First-principles data

| Compound | Case | Functional | Remark | Reaction threshold energy from thermochemistry at 0 K [eV] |
|---|---|---|---|---|
| gas-phase dissociative electron attachment e⁻ + AlF3(OMe2) → AlF3⁻ + Me2O | - | r²SCAN-D4//ωB97X-D3(BJ) | not checked against measurements | 0.47 |
| gas-phase dissociative ionization e⁻ + Hf(CF3)(OMe)3 → Hf(OMe)3⁺ + CF3 + 2 e⁻ | - | PBE0-D3(BJ)//ωB97X-D3(BJ) | not checked against measurements | 9.31 |
| the gas-phase dissociative electron attachment e⁻ + In(SH)2 → In(SH) + SH⁻ | - | PBE0-D3(BJ)//ωB97X-D3(BJ) | not checked against measurements | -0.72 |
| electron-impact cracking of HfCl2(NH2)2 gas to HfCl(NH2)2⁺ + Cl + 2e⁻ | - | PBE0-D3(BJ)//ωB97X-D3(BJ) | not checked against measurements | 11.74 |
| gas-phase ion-pair formation e⁻ + SiH3(OEt) → SiH3⁻ + OEt⁺ (rearranged) + e⁻ | - | ωB97M-V//ωB97X-D3(BJ) | not checked against measurements | 9.50 |
| the gas-phase dissociative electron attachment e⁻ + CuCp(OH2) → CuCp⁻ + H2O | - | B2GP-PLYP-D3(BJ)//ωB97X-D3(BJ) | not checked against measurements; a structure keeps a stray imaginary mode | 0.08 |
| gas-phase dissociative ionization e⁻ + ZnEt(SH) → ZnEt + SH⁺ + 2 e⁻ | - | B2GP-PLYP-D3(BJ)//ωB97X-D3(BJ) | not checked against measurements | 13.89 |
| gas-phase ion-pair formation e⁻ + Zn(CH2tBu)Cl → Zn(CH2tBu)⁺ + Cl⁻ + e⁻ | - | B2GP-PLYP-D3(BJ)//ωB97X-D3(BJ) | not checked against measurements | 7.77 |
| dissociative electron capture by gaseous Nb(O)H2 to give NbH2 + O⁻ | - | B2GP-PLYP-D3(BJ)//ωB97X-D3(BJ) | not checked against measurements | 6.61 |
| gas-phase reaction e + BaH → H⁺ + Ba + 2e | - | CCSD(T)//ωB97X-D3(BJ) | not checked against measurements | 15.56 |
| dissociative attachment of a free electron to CF3COF (gas phase, products CF3CO⁻ and F) | parent molecule: trifluoroacetyl fluoride | r²SCAN-D4//ωB97X-D3(BJ) | not checked against measurements | 3.71 |
| the gas-phase ion-pair formation e⁻ + Sn(O)Me2 → Sn(O)Me⁺ (rearranged) + CH3⁻ + e⁻ | - | r²SCAN-D4//ωB97X-D3(BJ) | not checked against measurements | 7.73 |
| dissociative electron capture by gaseous RuF2Cl2 to give RuF2Cl + Cl⁻ | - | PBE0-D3(BJ)//ωB97X-D3(BJ) | not checked against measurements; a ground state's spin is unsure | -1.34 |
| the gas-phase dissociative electron attachment e⁻ + WClBr → WCl⁻ + Br | - | CCSD(T)//ωB97X-D3(BJ) | not checked against measurements; includes a large, rough spin-orbit shift; a ground state's spin is unsure | 2.19 |
| the gas-phase dissociative ionization e⁻ + Ru(CO)4(OH2) → Ru(CO)3(OH2) + CO⁺ + 2 e⁻ | - | B2GP-PLYP-D3(BJ)//ωB97X-D3(BJ) | not checked against measurements | 15.07 |
| the gas-phase ion-pair formation e⁻ + Sn(NEtMe)2 → Sn(NEtMe)⁻ + NEtMe⁺ (rearranged) + e⁻ | - | B2GP-PLYP-D3(BJ)//ωB97X-D3(BJ) | not checked against measurements | 7.17 |
| electron-impact cracking of RhHF2 gas to RhF2⁺ + H + 2e⁻ | - | CCSD(T)//ωB97X-D3(BJ) | not checked against measurements | 12.93 |
| polar dissociation of an isolated P(SiH3)3 molecule to P(SiH3)2⁻ and SiH3⁺ by electron impact | - | CCSD(T)//ωB97X-D3(BJ) | not checked against measurements | 8.86 |
| electron-impact cracking of SbH3 gas to SbH2⁺ + H + 2e⁻ | - | PBE0-D3(BJ)//ωB97X-D3(BJ) | not checked against measurements | 11.45 |
| gas-phase dissociative ionization e⁻ + Ir(allyl)(CO) → Ir(allyl) + CO⁺ + 2 e⁻ | - | ωB97M-V//ωB97X-D3(BJ) | not checked against measurements | 16.66 |
| the gas-phase dissociative ionization e⁻ + TiF4(NMe3) → TiF4 + NMe3⁺ + 2 e⁻ | - | ωB97M-V//ωB97X-D3(BJ) | not checked against measurements | 8.69 |
| electron-induced heterolytic cleavage POI → PO⁺ + I⁻ in the gas phase | - | PBE0-D3(BJ)//ωB97X-D3(BJ) | not checked against measurements | 8.07 |
| the gas-phase dissociative ionization e⁻ + IrMeF → IrMe⁺ + F + 2 e⁻ | - | B2GP-PLYP-D3(BJ)//ωB97X-D3(BJ) | not checked against measurements; a ground state's spin is unsure | 12.34 |
| the gas-phase dissociative ionization e⁻ + PH(NHMe)2 → P(NHMe)2 + H⁺ + 2 e⁻ | - | CCSD(T)//ωB97X-D3(BJ) | not checked against measurements | 16.91 |